hydroxylated monoclinic-phase ZrO2(001) at 7.5 bridging OH per nm², reaction O-H* + SiH3(NiPr2) → O-SiH3* + HNiPr2 (first ligand exchange), 1.07 nm² supercell | HSE06-D3(BJ)//r2SCAN+rVV10 | calculated E_gap (thin slab, incl. surface states, before reaction): 5.52 eV | slab HOMO energy vs. vacuum before reaction: -7.86 eV | pre-reaction slab LUMO (vs. vacuum): -2.33 eV
amorphous Si2N2O with 1.7 NH2, 3.4 OH and 3.4 NH per nm², etch step (*O)Si(OH)3 + H2O(g) + H2O(g) → *OH + H2O(g) + Si(OH)4(g) (H2O breaking the last Si-O back bond, with a second H2O as the proton's relay; once the site has reacted with 2 H2O), at the Si that starts bonded to O at 1.62, O at 1.62, O at 1.63 and O at 1.63 Å, whose 1.62 Å bond breaks, 1.18 nm² cell | HSE06-D3(BJ)//r2SCAN+rVV10 (remark: its edge-sharing tetrahedra may be unusually reactive; one patch of a glass that a learned potential made; one site of one small amorphous model; the surface is metastable, as it has a lower form) | calculated electronic band gap of the thin slab model at the end of the step, including surface states, with any evolved gas removed: 5.25 eV | E_HOMO − E_vac of the slab (after the step, any gaseous product desorbed): -6.61 eV | lowest unoccupied energy level of the slab relative to vacuum after the reaction step and removal of any gaseous product: -1.37 eV
clean GaP(001)-2×4 with mixed dimers, reaction Zn(C2H5)2(g) → ZnC2H5* + C2H5* (dissociative adsorption; ZnC2H5 goes to the P atom and C2H5 to the Ga atom) at the two atoms of one dimer (bare Ga and bare P), 2.36 nm² cell | HSE06-D3(BJ)//r2SCAN+rVV10 (remark: its k-points omit Γ, so the gap may be too wide) | calculated E_gap (thin slab, incl. surface states, before reaction): 1.94 eV | slab HOMO energy vs. vacuum before reaction: -5.05 eV | pre-reaction slab LUMO (vs. vacuum): -3.12 eV | calculated thin-slab Eg including surface states in the adsorbed-product state: 1.94 eV
pristine InAs(110), etch step *InCl + HCl(g) → *InCl-Cl + H (on 1 As), where Cl is shared with In (HCl splitting its H-Cl bond; once the site has reacted with 1 HCl), 1.57 nm² surface cell | HSE06-D3(BJ)//r2SCAN+rVV10 (remark: its k-points omit Γ, so the gap may be too wide) | calculated electronic gap of the starting thin slab model, counting surface states: 2.03 eV | slab HOMO energy vs. vacuum before the reaction step: -5.83 eV | E_LUMO (slab, before reaction, vs. vacuum): -3.79 eV | calculated Eg of the thin slab with adsorbed products, surface states included: 1.94 eV